formula; system; theory; shortest Ta(adsorbate)-Pt(surface) bond length [Å]
Ta(NtBu)(NEt2)3 adsorbed on bare Pt(111); coverage 0.60 × 10¹⁴ cm⁻², molecular state; vdW-DF2; 2.88